{"compound": "amorphous Al2O3 with 7.2 OH/nm², functionalized by O-H* + MoO2Br2 → O-MoO2Br* + HBr", "system": "reaction MoO2Br* + H2 → MoHOBr(OH)*, in-plane cell area 1.11 nm², pressure of the gas 10 Pa", "method": "transition-state theory on optB88-vdW//r2SCAN+rVV10", "remark": "not checked against measurements; one patch of a glass that a learned potential made; the slab has a lower form; with estimated vibrations", "decadic logarithm of the rate coefficient in s⁻¹ for reaction out of the adsorbed state at 250 °C": -6.0}
{"compound": "a-HfO2 with a surface OH coverage of 6.7 per nm²", "system": "reaction O-[C3H9Si]* + InCp → O-In* + [C3H9Si]C5H5 (InCp = (cyclopentadienyl)indium) at a full inhibitor layer of (dimethylamino)trimethylsilane (bound by SiMe3(NMe2) + H* → SiC3H9* + C2H7N; 2.5 per nm²), less one molecule per cell,, in-plane cell area 1.19 nm², pressure of the gas 10 Pa", "method": "transition-state theory on r2SCAN+rVV10", "remark": "not checked against measurements; one patch of a glass that a learned potential made; with estimated vibrations", "log10 of the net rate per site in s⁻¹ at 150 °C, for this reaction in the absence of competing ones": -22.6, "log10 of the net rate per site in s⁻¹ at 250 °C, for this reaction in the absence of competing ones": -18.2, "log10 of the net rate per site in s⁻¹ at 350 °C, for this reaction in the absence of competing ones": -15.2}
{"compound": "Ru (10-10), bare", "system": "reaction Hf(NMe2)4 → Hf(NMe2)3* + NMe2* (Hf(NMe2)4 = tetrakis(dimethylamido)hafnium) at a full inhibitor layer of (dimethylamino)trimethylsilane (bound by SiMe3(NMe2) → SiC5H14N* + ½ H2; 2.2 per nm²), 0.92 nm² supercell", "method": "r2SCAN+rVV10", "remark": "an unconfirmed saddle; r2SCAN+rVV10's magnetism here may be an artefact; the inhibitors move aside, over an unknown barrier", "reacting Hf-N distance at the transition state [Å]": 3.70, "reacting N-Ru distance at the transition state [Å]": 2.57}
{"compound": "bare TiN(100) slab", "system": "reaction Ru(chd)(CO)3 → Ru(chd)(CO)2* + CO* (Ru(chd)(CO)3 = tricarbonyl(1,3-cyclohexadiene)ruthenium) at a full inhibitor layer of 3-hexyne (bound by hexyne → C6H9* + ½ H2; 2.8 per nm²), less one molecule per cell,, in-plane cell area 1.78 nm², pressure of the gas 10 Pa", "method": "transition-state theory on rev-vdW-DF2//r2SCAN+rVV10", "remark": "not checked against measurements; from a constrained structure, not a true saddle; the product can fall back, so it assumes a further step that takes 1 s; with estimated vibrations", "log10 of the net rate per site in s⁻¹ at 150 °C, for this reaction in the absence of competing ones": -17.2, "log10 of the net rate per site in s⁻¹ at 250 °C, for this reaction in the absence of competing ones": -16.8, "log10 of the net rate per site in s⁻¹ at 350 °C, for this reaction in the absence of competing ones": -16.6}